Computed values

DFT (r2SCAN) run on Sn3Ge7Si2 (Cm), As substituting for Ge (site 3 of 7), 1 in 21 finished: density of states within about 0.4 eV of the Fermi level = 0.152 states/eV per atom
hybrid DFT (HSE06) run on rhombohedral Pd4Hf3 (R-3, No. 148) finished: density of states within about 0.4 eV of the Fermi level = 0.447 states/eV per atom
SCAN+rVV10 run on cubic Cr2V (Fd-3m, No. 227) finished: density of states within about 0.4 eV of the Fermi level = 1.139 states/eV per atom
hybrid DFT (HSE06) run on cubic Zn7Ru9Sb8 (Fm-3m, No. 225), Sn substituting for Sb (SnSb) (4-fold site), substitution level 1/8 finished: density of states within about 0.4 eV of the Fermi level = 0.525 states/eV per atom
DFT (r2SCAN) run on GaCr2C MAX phase (P63/mmc, No. 194) finished: density of states within about 0.4 eV of the Fermi level = 0.820 states/eV per atom
DFT (PBEsol) run on orthorhombic AgAu2Y3CdMg2 (Amm2, No. 38) finished: density of states within about 0.4 eV of the Fermi level = 0.720 states/eV per atom, highest zone-centre vibration of the computed cell = 258.5 cm⁻¹, energy of mixing from Mg3Y3Au2Ag and Cd3Y3Au2Ag in the P-62m structure = -9.553 meV/atom
DFT (PBEsol) run on rhombohedral ZrCrCN (R3m, No. 160) (remark: not the ground state) finished: density of states within about 0.4 eV of the Fermi level = 0.562 states/eV per atom, spin polarisation near the Fermi level = 49.44 %, largest spin moment on one atom = 1.962 μB
vdW-DF3-opt1 run on tetragonal CuO (P42/mmc, No. 131), Ge substituting for O (GeO), doped with 5% germanium finished: density of states within about 0.4 eV of the Fermi level = 0.506 states/eV per atom
DFT (r2SCAN) run on orthorhombic AlZn3Y4 (Pmmm, No. 47), Zr substituting for Y (ZrY) (next to 2 Al and 6 Zn), substitution level 1/16 finished: density of states within about 0.4 eV of the Fermi level = 0.678 states/eV per atom
DFT (PBEsol) run on hexagonal Nb5Ge3, neutral Nb vacancy (VNb) (8-fold site), 32-atom host supercell finished: density of states within about 0.4 eV of the Fermi level = 0.697 states/eV per atom
hybrid DFT (HSE06) run on cubic Y4Se3S (Pm-3m, No. 221), Bi substituting for Y (BiY) (next to 6 Se), substitution level 1/16 (remark: doubtful: the average over energy may be far from the value at the Fermi level itself, and can even change the other way) finished: density of states within about 0.4 eV of the Fermi level = 0.385 states/eV per atom
HSEsol run on NbVB (I4/mmm) finished: density of states within about 0.4 eV of the Fermi level = 0.354 states/eV per atom
v2-sregTM run on SrMg2Pd (Cmcm), La substituting for Sr, 1 in 8 finished: density of states within about 0.4 eV of the Fermi level = 0.574 states/eV per atom
optPBE-vdW run on FeCoRh2As4 (Cc) finished: density of states within about 0.4 eV of the Fermi level = 0.498 states/eV per atom
DFT (PBEsol) run on tetragonal Mo5W2 (I4/mmm, No. 139) finished: density of states within about 0.4 eV of the Fermi level = 0.589 states/eV per atom
r2SCAN+rVV10 run on tetragonal Rh5Mo4W (P4/mmm, No. 123) finished: density of states within about 0.4 eV of the Fermi level = 0.581 states/eV per atom
TM run on tetragonal Al2Ag2Co (I4mm, No. 107), Ga substituting for Al (GaAl) (12-fold site), substitution level 1/10 finished: density of states within about 0.4 eV of the Fermi level = 0.443 states/eV per atom, spin polarisation near the Fermi level = -15.47 %, net spin moment of the cell = 3.948 μB, largest spin moment on one atom = 0.867 μB
DFT (r2SCAN) run on AuAg12Sn6 (R-3), neutral O interstitial, 38-atom cell finished: density of states within about 0.4 eV of the Fermi level = 0.318 states/eV per atom
hybrid DFT (HSE06) run on trigonal Mo2Nb2S3Se5 (P3m1, No. 156), Te substituting for Se (TeSe) (site 2 of 5), substitution level 1/15 finished: density of states within about 0.4 eV of the Fermi level = 0.357 states/eV per atom
HSE12s run on orthorhombic Zn6Cu5Pt (Immm, No. 71) finished: density of states within about 0.4 eV of the Fermi level = 0.215 states/eV per atom
SCAN run on tetragonal Mo4Nb4O19N (I4mm, No. 107) finished: density of states within about 0.4 eV of the Fermi level = 0.270 states/eV per atom
TM run on monoclinic Pd4La2P3 (C2, No. 5) finished: density of states within about 0.4 eV of the Fermi level = 0.266 states/eV per atom
r2SCAN+SOC run on tetragonal Au2Mg2Ca (P4/mmm, No. 123), neutral Mg on the Au site (MgAu), 30-atom host supercell finished: density of states within about 0.4 eV of the Fermi level = 0.432 states/eV per atom
DFT (r2SCAN) run on hexagonal InZr4MgC2 (P-6m2, No. 187), Si substituting for In (SiIn), substitution level 1/4 finished: density of states within about 0.4 eV of the Fermi level = 0.499 states/eV per atom
hybrid DFT (HSE06) run on trigonal NbTaC2 (P31m, No. 157), neutral Nb on the Ta site (NbTa) (3-fold site), 36-atom host supercell finished: density of states within about 0.4 eV of the Fermi level = 0.337 states/eV per atom
HSE12 run on CaIr4Si2 (P42/mnm) finished: density of states within about 0.4 eV of the Fermi level = 0.303 states/eV per atom
optB88-vdW run on tetragonal PdTa (P4/nmm, No. 129), Y substituting for Pd (YPd), substitution level 1/16 finished: density of states within about 0.4 eV of the Fermi level = 0.718 states/eV per atom
r2SCAN+SOC run on monoclinic Sc3AsS2 (C2/m, No. 12), Ge substituting for As (GeAs), substitution level 1/5 finished: density of states within about 0.4 eV of the Fermi level = 0.425 states/eV per atom
HISS run on SnSi2Ge3 (P21) finished: density of states within about 0.4 eV of the Fermi level = 0.022 states/eV per atom
r2SCAN+SOC run on Mg3RhPt2 (P-3m1), neutral Rh vacancy, 48-atom cell finished: density of states within about 0.4 eV of the Fermi level = 0.243 states/eV per atom
DFT (r2SCAN) run on orthorhombic Ni2Cu3Rh3 (Amm2, No. 38) finished: density of states within about 0.4 eV of the Fermi level = 1.067 states/eV per atom, spin polarisation near the Fermi level = -42.06 %, largest spin moment on one atom = 0.819 μB
DFT-LDA run on Ta3Pd2 (I4/mmm), neutral Pd vacancy, 25-atom cell finished: density of states within about 0.4 eV of the Fermi level = 0.773 states/eV per atom